{"formula": "Al₃BP₄", "sg": "Cm", "xc": "PBE", "computed widest gap in the density of states around EF [eV]": 0.827, "computed HOMO-LUMO gap [eV]": 0.827}
{"formula": "Al4SbPAs2", "sg": "Pm", "case": "neutral As-on-P antisite, 32-atom cell", "xc": "LAK", "computed widest gap in the density of states around EF [eV]": 1.509, "computed HOMO-LUMO gap [eV]": 1.509}
{"formula": "cubic gallium mononitride", "case": "neutral native N interstitial, 32-site supercell", "xc": "PBE+D3", "computed widest gap in the density of states around EF [eV]": 1.139, "computed HOMO-LUMO gap [eV]": 0.000, "lab value": "undoped GaN (cubic, F-43m): band gap = 3.3 eV"}
{"formula": "Si₉Sn", "sg": "Cm", "xc": "PBE0", "computed widest gap in the density of states around EF [eV]": 1.135, "computed HOMO-LUMO gap [eV]": 1.135}